According to r²SCAN, the (110) surface of V3Cr5 [P4/mmm] (6.1 Å film) has a calculated band gap of 0.00 eV. At the TM level, CuIn [#191] shows a calculated band gap of 0.00 eV. At the PBEsol+DMFT level, CoNi2Al2(0 0 1) [#139] (7.2 Å slab) shows a calculated band gap of 0.00 eV. At the SOGGA level, IrB(11-20) [#187] (4.5 Å slab) shows a calculated band gap of 0.00 eV. At the HSE06 level, Sr2PdAl(11-20) [#160] (8.7 Å slab) shows a calculated band gap of 0.00 eV. At the HSE06 level, SrAgIn2Sn [#107] shows a calculated band gap of 0.00 eV. According to optPBE-vdW, Zr2Ni2Li [#127] has a calculated band gap of 0.00 eV. According to r²SCAN, Ir4Pt2Al3Co3 [#139] (remark: doubtful: it relaxed to a cell whose proportions differ from the given one's by over 8%) has a calculated band gap of 0.00 eV.